Calculated properties

We ran r2SCAN on CaPbHf$_2$O$_6$ (Imm2, orthorhombic) and found that its unit cell dimension a is 5.783 Å, its b-axis lattice constant is 8.055 Å, its c is 5.749 Å, its mass density is 8.685 g/cc, its average nearest-neighbor distance is 2.152 Å and its minimum first-shell coordination distance d$_{min}$ of Pb is 2.511 Å. We ran HSE06+D3 on Al2S2IBr (Cm) and found that its unit cell dimension a is 14.54 Å, its b-axis lattice constant is 3.751 Å, its c is 6.975 Å, its mass density is 2.998 g/cc, its average nearest-neighbor distance is 2.310 Å and its interaxial angle β in the conventional cell is 108.9 deg. When TaNiSi (F$\bar{4}$3m, cubic) is calculated with r2SCAN, the unit cell dimension a is 5.630 Å, the mass density is 9.967 g/cc, the average nearest-neighbor distance is 2.438 Å, the minimum first-shell coordination distance d$_{min}$ of Ni is 2.438 Å and the d$_{max}$ from Ni to its first coordination shell is 2.438 Å. When Zn$_2$Mg$_2$SeTe$_3$ (R3m, rhombohedral) is calculated with HSE06, the unit cell dimension a is 4.366 Å, the c is 42.95 Å, the mass density is 4.505 g/cc, the average nearest-neighbor distance is 2.632 Å, the minimum first-shell coordination distance d$_{min}$ of Se is 2.478 Å and the d$_{max}$ from Se to its first coordination shell is 2.626 Å.